Computed values

chalcopyrite CdSnAs2 (I-42d) was studied in G₀W₀@HSE06 with spin-orbit coupling, where its signed inversion gap at the G0W0 level (negative when bands are inverted) equals 0.22 eV and its classification margin from one-shot GW equals 0.22 eV.

rhombohedral GeSe (R-3m) was studied in G₀W₀@HSE06 with spin-orbit coupling, where its signed inversion gap at the G0W0 level (negative when bands are inverted) equals 0.58 eV and its classification margin from one-shot GW equals 0.58 eV.